{"compound": "rock-salt LiF(100) grown on orthorhombic CaCl₂(010)", "method": "r2SCAN+rVV10 with HSE06 band edges", "valence offset (film less substrate) [eV]": -2.32, "conduction offset (film less substrate) [eV]": 2.49}
{"compound": "AlB2-type YSi₂(10-10)/tetragonal BiOF(001)", "method": "r2SCAN+rVV10", "shortest distance across [Å]": 2.23, "interface dipole [eV]": 1.01}
{"compound": "Ag(111) coating on Ta₂O₅(100) (B-type pentoxide structure)", "method": "r2SCAN+rVV10", "spacing [Å]": 2.41}
{"compound": "Ir(111) coating on YTaO₄(010) (M′-fergusonite structure)", "method": "r2SCAN+rVV10 with HSE06 band edges", "electron barrier [eV]": 1.61}
{"compound": "Fm-3m Mg2Si(110) on F-43m InSb(110)", "method": "r2SCAN+rVV10", "work of separation [J/m²]": 1.34, "shortest distance across [Å]": 2.67, "interface dipole [eV]": -0.440}
{"compound": "DyFeRuSiC", "space_group": "Amm2", "method": "DFT-r2SCAN", "formation energy [eV/atom]": -0.6}
{"compound": "Li₄TeO₅", "space_group": "P-1", "method": "DFT-r2SCAN", "net magnetic moment [μB/atom]": 0.0}
{"compound": "GaP0.375Sb0.625/In0.75Al0.25P on GaAs0.3125Sb0.6875(001)", "method": "HSE06+SOC", "electron barrier from the first layer into the second [eV]": -0.0107, "hole barrier from the first layer into the second [eV]": 0.787, "calculated first layer's gap [eV]": 0.809, "calculated second layer's gap [eV]": 1.59}
{"compound": "monoclinic Nb₂O₅(001) grown on SnSe(100) (Pnma)", "method": "r2SCAN+rVV10 with HSE06 band edges", "valence offset (film less substrate) [eV]": -3.53, "conduction offset (film less substrate) [eV]": -0.407}
{"compound": "hexagonal VB₂(10-12)/cubic GaSb(100), coincidence cell 2", "method": "r2SCAN+rVV10", "shortest distance across [Å]": 2.33, "interface dipole [eV]": -1.01}
{"compound": "monoclinic Ga₂O₃(100) grown on cubic ZnSe(110)", "method": "r2SCAN+rVV10 with HSE06 band edges", "valence offset (film less substrate) [eV]": -2.06, "conduction offset (film less substrate) [eV]": -0.230}
{"compound": "P63/mmc Os(10-10) on P6/mmm YSi2(10-10), fit 2", "method": "r2SCAN+rVV10", "work of separation [J/m²]": 4.68, "shortest distance across [Å]": 2.28, "contact potential [eV]": 0.540}
{"compound": "tetragonal TaMoN(001)/hexagonal AlN(10-10)", "method": "r2SCAN+rVV10", "remark": "this method failed a lab check: work of separation", "work of separation [J/m²]": 1.79}
{"compound": "body-centered tetragonal In(101)/cubic BAs(111)A, coincidence cell 2", "method": "r2SCAN+rVV10", "shortest distance across [Å]": 2.31, "interface dipole [eV]": -1.32}
{"compound": "cubic CaO(100) grown on rock-salt TbN(100)", "method": "r2SCAN+rVV10 with HSE06 band edges", "remark": "4f levels left out", "valence offset (film less substrate) [eV]": -2.72, "conduction offset (film less substrate) [eV]": 1.86}
{"compound": "rhombohedral MgPSe₃(0001)/hexagonal LiO(0001)", "method": "r2SCAN+rVV10", "work of separation [J/m²]": 0.335, "shortest distance across [Å]": 2.62, "interface dipole [eV]": 0.726}